Calculated properties

HSE06 hybrid DFT run on Bi3Au3Ba (#176), (0001) slab, 7.2 Å thick finished: computed lowest direct bandgap = 0.820 eV
HSE12 run on GaTa2C MAX phase (#194), Co-for-Ta substitution, 1 out of 16 finished: density of states within about 0.4 eV of the Fermi energy = 0.248 states/eV per atom
DFT-LDA run on GaCuPt2 (#139) (remark: doubtful: it includes the strain energy of another functional's geometry) finished: formation energy from the elements = -0.46 eV atom⁻¹
GGA-PBEsol run on GaAlAgLiS4 (#82) (remark: doubtful) finished: hole effective mass (harmonic mean over directions) = 1.556 m_e
GGA-PBEsol run on Zn4Au2Zr3 (#12) finished: mean atomic volume = 16.9 Å³/atom
MS-PBEl run on PtKO6I (#149), (11-20) slab, 5.2 Å thick finished: EA = 4.52 eV
HSE06 hybrid DFT run on RbLiRhF6 (P312), (11-20) surface, 5.3 Å film finished: largest on-site spin moment = 0.557 Bohr magnetons
r2SCAN meta-GGA run on AuAg3S2 (#15), neutral Au on the Ag site (6-fold site), 24-site supercell, all Δμ = 0 relative to the elemental phases finished: E_f = 0.27 eV
GGA-PBEsol run on Au5Ti3 (#123) finished: elastic modulus C44 = 73.47 GPa, largest on-site spin moment = 0.323 Bohr magnetons
r2SCAN meta-GGA run on Co3MoSi5 (#119) finished: density of states within about 0.4 eV of the Fermi energy = 0.276 states/eV per atom
HSE06 hybrid DFT run on MoSrF6 (#87) finished: largest on-site spin moment = 1.735 Bohr magnetons
r2SCAN meta-GGA run on CrScO4 (#141), (110) slab, 4.8 Å thick finished: magnetic moment per atom = 0.17 μB/atom
GGA-PBEsol run on SrBaGe2 (#26), (010) slab, 12.5 Å thick finished: computed VBM–CBM gap = 0.00 eV
MACE-MPA-0 (machine-learned potential) run on Zr4TiHf3O4 (#156) finished: formation energy from the elements = -1.79 eV atom⁻¹
MACE-MPA-0 (machine-learned potential) run on Ti4O5 (#87), Br-for-O substitution (4-fold site), 1 out of 20 finished: substitution energy E_sub = 5.14 eV
PET-OMat-S (machine-learned potential) run on NbTa2HfN4 (#156) finished: formation energy from the elements = -1.26 eV atom⁻¹
MS-B86bl run on RhRuCaAs2 (#119), (100) slab, 4.1 Å thick finished: E_vac − E_F = 4.40 eV
optB88-vdW run on SrI4 (#2), neutral vacant I site (next to 2 I and 1 Sr), Sr-rich limit, 30-atom supercell (remark: doubtful: it includes the strain energy of another functional's geometry) finished: E_f = -0.24 eV
HSE06 hybrid DFT run on CaAl2O4 (monocalcium aluminate) (#11), Ag-for-Al substitution (site 2 of 2), 1 out of 8 finished: a = 5.564 angstrom, lattice parameter b = 3.976 angstrom, c lattice constant = 6.985 angstrom, average distance from the impurity site to the 6 nearest atoms = 2.073 angstrom, relative change in volume per atom = 5.043 %
PET-OMat-S (machine-learned potential) run on Sn4Au5 (#87), (001) slab, 8.1 Å thick finished: surface energy per unit area = 0.48 J/m2
GGA-PBEsol run on Hg2BeTe3 (#156), neutral vacant Hg site (site 1 of 4), 36-site supercell, all Δμ = 0 relative to the elemental phases finished: E_f = 0.73 eV
r2SCAN meta-GGA run on Al3Ga2In3As8 (#16), neutral vacant As site (next to 2 Al, 1 Ga and 1 In), supercell size: 32 atoms finished: computed largest gap near E_F = 0.223 eV, computed energy gap between occupied and unoccupied states = 0.000 eV
GGA-PBEsol run on Al2Ga3P3Sb2 (#44), (100) slab, 4.0 Å thick finished: computed lowest direct bandgap = 1.550 eV
MACE-MPA-0 (machine-learned potential) run on ScInBiO2 (I4mm) finished: mean atomic volume = 18.7 Å³/atom
HSE06 hybrid DFT run on SnHf8 (#139), (100) slab, 4.7 Å thick finished: E_vac − E_F = 3.55 eV
HSE06 hybrid DFT run on Al6C3N2 (R-3m), Be substituting for Al (next to 1 N), 1 in 24 finished: computed largest gap near E_F = 1.435 eV, computed energy gap between occupied and unoccupied states = 0.000 eV
r2SCAN meta-GGA run on SrPbSe2 (P4/mmm), (110) surface, 9.2 Å film finished: EA = 3.13 eV
GGA-PBEsol run on AuTa4C3 (#194), B-for-C substitution (site 2 of 2), 5.56% B substitution finished: density of states within about 0.4 eV of the Fermi energy = 0.374 states/eV per atom
SevenNet-0 (machine-learned potential) run on Rb2Li4SbBi (#25), neutral Li on the Sb site, 32-site supercell, all Δμ = 0 relative to the elemental phases finished: E_f = 2.85 eV
GGA-PBEsol run on Sc8Te5S3Se2 (#1) finished: formation energy from the elements = -1.54 eV atom⁻¹
DFT-LDA run on HfSSe (#15), nanosheet, 1L nanosheet finished: valence band maximum below the vacuum level = 6.06 eV
mBEEF run on ScRh4 (C2/m), Lu substituting for Sc, 1 in 6 finished: density of states within about 0.4 eV of the Fermi energy = 0.925 states/eV per atom